| formula | symmetry | system | theory | remark | result |
|---|---|---|---|---|---|
| a free-standing (201) film of 5 cation layers cut from antipolar orthorhombic (Pbca) HfO2 | - | indexed on a 10.0 × 5.2 × 5.0 Å cell, bare | one-shot HSE06 on r²SCAN+rVV10 orbitals and geometries | not checked against measurements; it may have no barrier to the lower form; only metastable; the k-mesh can miss a band edge | ionization energy of the surface with the higher vacuum level 7.01 eV; ionisation energy on the lower-vacuum-level side 6.68 eV; χ (face with higher E_vac) 2.18 eV; electron affinity of the surface with the lower vacuum level 1.85 eV; calculated electronic band gap (counting any surface states) 4.8 eV |
| (100) surface of Si0.5Ge0.5 in the 2×1 reconstruction with one Cl at each end of every dimer | - | etch step (*Ge)SiCl3 + *Ge-Cl → *Ge-*Ge + SiCl4(g), where the two that stay were already bonded before the step (SiCl4 leaving, with a neighbour's Cl; once the site has reacted with 2 HCl), at the Si that starts bonded to Cl at 2.03, Cl at 2.03, Cl at 2.04 and Ge at 2.43 Å, whose 2.43 Å bond breaks, 1.22 nm² cell | rev-vdW-DF2//r²SCAN+rVV10 | r2SCAN+rVV10 missed its lab check on barriers; includes the strain of a crowded layer; one random arrangement of the alloy | activation energy E_a 0.94 eV |
| dissociative electron capture by gaseous CoF2Cl to give CoFCl⁻ and atomic fluorine | - | - | ωB97M-V//ωB97X-D3(BJ) | not checked against measurements | 0 K thermochemical limit for the reaction 0.55 eV |
| clean TiN(100) | - | reaction [C5H7O2]* + MoCl5 → Cl* + [C5H7O2]MoCl4* at a full inhibitor layer of acetylacetone (enol) (bound by Hacac → C5H7O2* + ½ H2; 3.4 per nm²), 1.78 nm² cell, gas at 10 Pa | transition-state theory on r²SCAN+rVV10 | not checked against measurements; each molecule is taken to wait as the bound ion; from a constrained structure, not a true saddle; other bonds change too; the adsorbed precursor is ionized, so this holds only at about one per cell; the product can fall back, so it assumes a further step that takes 1 s; with estimated vibrations | log10(r_net / s⁻¹) per site at 250 °C, competing reactions neglected -11.3; log10(r_net / s⁻¹) per site at 400 °C, competing reactions neglected -9.0; log10(r_net / s⁻¹) per site at 550 °C, competing reactions neglected -7.7 |
| IGZO | P2/m, monoclinic | Si–vacancy defect pair (Si_{Ga}–V_{Ga}), with its cations ordered, in its lowest form at each charge | HSE06 | not checked against measurements | change in defect formation energy at -1.5% volumetric strain under hydrostatic deformation, charge state -2, Fermi level at the VBM 8 meV; change in defect formation energy at +1.5% volumetric strain under hydrostatic deformation, charge state -2, Fermi level at the VBM -41 meV; ΔE_form (-2% biaxial strain, (001) plane, q = -2, E_F at VBM) 172 meV; ΔE_form (+2% biaxial strain, (001) plane, q = -2, E_F at VBM) -359 meV; formation energy relative to the unstrained crystal at -1% strain under [100] uniaxial stress, charge -2, Fermi energy at the valence band edge -12 meV; formation energy relative to the unstrained crystal at +1% strain under [100] uniaxial stress, charge -2, Fermi energy at the valence band edge 1 meV |
| HfO2 (monoclinic, (010) orientation) between TiN(001) electrode layers | - | Hf atom (bonded to 6 O at 1.98 to 2.40 Å and 1 N at 2.51 Å; 3.7 Å from the defect's centre; 2.7 Å into the monoclinic HfO2(010) from the electrode's outer plane) at Ti on Hf's site (3.3 Å into the monoclinic HfO2(010) from the electrode's outer plane) in a stack | PBEsol ΔSCF on r²SCAN geometries | atoms' shifts narrowly missed their lab check; one small model of the interface; the stack has a lower, rebuilt form; includes a wider rearrangement of the stack; a final state screened by an electron from the metal, up to 1 eV under the poorly screened one; the oxide's binding energies are probably too high | Hf 4f binding-energy shift from gaseous HfF4 (Fermi-level reference for the solid, vacuum-level reference for the gas) -8.04 eV |
| gaseous VO2(OH) | - | name: hydroxodioxovanadium | binary-encounter-Bethe (BEB) theory on Hartree-Fock orbitals with an ωB97M-V threshold | not checked against measurements; its ionization threshold is unsure; Hartree-Fock's electronic state may differ from DFT's | total electron ionization cross section at 100 eV 7.32 Å²; total electron ionization cross section at 200 eV 6.48 Å²; total electron ionization cross section at 500 eV 4.16 Å²; total electron ionization cross section at 1000 eV 2.62 Å² |
| gas-phase dissociative ionization e⁻ + SiH2(NMe2)2 → SiH(NMe2)2⁺ + H + 2 e⁻ | - | - | CCSD(T)//ωB97X-D3(BJ) | not checked against measurements | 0 K thermochemical limit for the reaction 9.30 eV |